We ran HSE06 on a defect pair of Si-site Mg and Si-site vanadium in 4H-SiC [P63mc] (4H polytype, charge 0, spin 1/2, on the hexagonal site of Si and the quasi-cubic site of Si, about C1 symmetry, nucleus: C with 3 Si at 1.85 to 1.86 Å and 1 Mg at 2.16 Å, with the most spin) and found that its smallest-magnitude principal component of the carbon-13 HFC tensor is -3.33 MHz, its A(¹³C) principal value (second largest in magnitude) is -3.53 MHz, its A(¹³C) principal value (largest in magnitude) is 131 MHz and its core contribution to A_iso(¹³C) is -51.9 MHz.
We ran HSE06 on In_C in cubic diamond (C) (charge +1, spin 1, about C3v symmetry, nucleus: C with 4 C at 1.52 to 1.54 Å, 3.67 Å from the atom with the most spin, mean of 6 alike) and found that its smallest-magnitude principal component of the carbon-13 HFC tensor is 1.72 MHz, its A(¹³C) principal value (second largest in magnitude) is 1.83 MHz, its A(¹³C) principal value (largest in magnitude) is 4.68 MHz and its core contribution to A_iso(¹³C) is -0.84 MHz.